Calculated properties

MgCdHgZnTe4 (Pm); GW (G0W0 from r²SCAN); theoretical band-gap energy 1.70 eV
Al2Ga2Sr2TeS7 (Cm, No. 8); DFT-HSE06; theoretical band-gap energy 3.79 eV
MoLaN3 (Pmc21, No. 26), -1.6% uniaxial strain along [010]; mTASK; theoretical band-gap energy 1.06 eV
AlInN2 (P3m1, No. 156), +0.5% biaxial strain in the (11-20) plane; evGW0@r²SCAN; theoretical band-gap energy 2.07 eV; vs experimental value: Al0.5In0.5N (alloy, wurtzite, P63mc): optical gap = 2.56 eV (film, sputtered on sapphire, degenerate n-type 10^20-10^21 cm-3, Burstein-Moss shifted)